formula  theory  remark  result
Bi₄Se₃(0001)/CaCN₂(011̄2) interface  r2SCAN+rVV10  this method failed a lab check: work of separation  work per unit area to separate the interface into two free surfaces 0.33 J m-2
Y₂SiO₅(001)/Ni(111) interface  r2SCAN+rVV10  this method failed a lab check: a work of adhesion's change between two substrates  reversible work per unit area to separate the interface into two free surfaces 1.16 J m-2; adhesion work (no more than twice the surface energy of the metal) 1.16 J m-2; θc 122 deg
P4/nmm BaHfN2(001) on Pmn21 Te2SO7(010)  r2SCAN+rVV10  -  work per unit area to separate the interface into two free surfaces 0.53 J m-2; shortest nearest-neighbour distance across the interface 2.65 angstrom; interfacial dipole shift -4.84 eV
hexagonal YSi₂(101̄0)/CaZrO₃(010) interface  r2SCAN+rVV10  this method failed a lab check: work of separation  work per unit area to separate the interface into two free surfaces 1.19 J m-2